DFT results

With r2SCAN+rVV10, we obtain for UO2(SeO3) (uranyl selenite) [P2_1/m] an effective mass of electrons along the crystallographic a axis of 20 m_e and an electron effective mass along b of 43 m_e.
With r2SCAN, we obtain for Na3MoN3 [Cc] a band gap pressure coefficient of 30.9 meV/GPa, a theoretical hydrostatic deformation potential of the gap (dE_g/dlnV) of -1.78 eV, a theoretical change in the smallest direct energy gap per unit volumetric strain of -1.78 eV and a bulk modulus B of 57.7 GPa.